Computed values

crystal	symmetry	system	functional	calculated band gap [eV]
Cd2HgZnSe4 (cadmium mercury zinc selenide)	No. 115	-	HSE06	1.2
hexagonal-diamond Ge	-	-1% uniaxial strain along [1-100]	HSE06	0.3